## beta-Si3N4 [P63/m], started as P63
PET-OMat-S (machine-learned potential) results
energy relative to the P31c phase: 3.49 meV/atom